monoclinic TaSn$_{3}$S$_{8}$ in P2/m, P$_{\mathrm{S}}$ (site 1 of 4), 1 out of 16 by rVV10 => electronic density of states near the Fermi level (within about 0.4 eV) 0.375 states/eV per atom
tetragonal ZrAuCu in I4mm by mBEEF => electronic density of states near the Fermi level (within about 0.2 eV) 0.516 states/eV per atom, average electron speed at the Fermi level 2.296 10⁵ m/s
cubic VIr$_{3}$ in Pm-3m, Li$_{\mathrm{V}}$, 1 out of 8 by SCAN+rVV10 (remark: doubtful: it includes the strain energy of another functional's geometry) => ΔE$_{sub}$ 1.89 eV
orthorhombic VCu$_{7}$Ru in Imm2 by r²SCAN => density ρ 9.128 g/cm³, average nearest-neighbor distance ⟨d$_{NN}$⟩ 2.399 Å, a-axis lattice constant 3.674 Å, lattice parameter b 7.866 Å, lattice constant c 7.515 Å, average distance between Ru and its 12 nearest neighbours 2.596 Å